Task: estimate the transition-state theory on rev-vdW-DF2//r2SCAN+rVV10 result for HfCl4 adsorbed on a full inhibitor layer of trimethoxy(propyl)silane (bound by Si(nPr)(OMe)3 → SiC5H13O2* + CH2O* + ½ H2; 2.0 per nm²) on bare W(110) (1.48 nm² cell) (remark: not checked against measurements; with estimated vibrations).
Answer: Arrhenius E_des for intact molecular desorption at 250 °C 1.57 eV, lg(k_des/s⁻¹), molecular desorption, T = 150 °C -0.9, lg(k_des/s⁻¹), molecular desorption, T = 250 °C 2.7 and lg(k_des/s⁻¹), molecular desorption, T = 350 °C 5.1

Q: What does transition-state theory on rev-vdW-DF2//r2SCAN+rVV10 give for dicarbonyl(cyclopentadienyl)(ethyl)ruthenium adsorbed on clean (0001) surface of ruthenium (1.01 nm² of surface per supercell) (remark: this method missed its lab check on desorption)?
A: The Arrhenius E_des for intact molecular desorption at 250 °C is 2.69 eV, the lg(k_des/s⁻¹), molecular desorption, T = 150 °C is -12.3, the lg(k_des/s⁻¹), molecular desorption, T = 250 °C is -6.1, the lg(k_des/s⁻¹), molecular desorption, T = 350 °C is -2.0 and the lg(k_des/s⁻¹), molecular desorption, T = 450 °C is 1.0.

Task: estimate the transition-state theory on rev-vdW-DF2//r2SCAN+rVV10 result for bis(tert-butylimido)bis(dimethylamido)molybdenum adsorbed on a full inhibitor layer of aniline (bound by aniline → C6H6N* + ½ H2; 2.6 per nm²), less one molecule per cell, on clean (110) surface of molybdenum (1.54 nm² of surface per supercell) (remark: not checked against measurements; with estimated vibrations).
Answer: Arrhenius E_des for intact molecular desorption at 250 °C 0.79 eV, lg(k_des/s⁻¹), molecular desorption, T = 150 °C 10.2 and lg(k_des/s⁻¹), molecular desorption, T = 250 °C 12.1

Q: What does transition-state theory on r2SCAN+rVV10 give for tetrakis(tert-butoxo)hafnium adsorbed on a full inhibitor layer of (dimethylamino)trimethylsilane (bound by SiMe3(NMe2) + H* → SiC3H9* + C2H7N; 2.5 per nm²) on amorphous HfO2 with 6.7 OH per nm² (1.19 nm² cell) (remark: not checked against measurements; crowded by its periodic images; one patch of a glass that a learned potential made; with estimated vibrations)?
A: The Arrhenius E_des for intact molecular desorption at 250 °C is 0.86 eV, the lg(A/s⁻¹) for desorption of the undissociated molecule, T = 250 °C is 20.8, the lg(k_des/s⁻¹), molecular desorption, T = 150 °C is 10.5 and the lg(k_des/s⁻¹), molecular desorption, T = 250 °C is 12.5.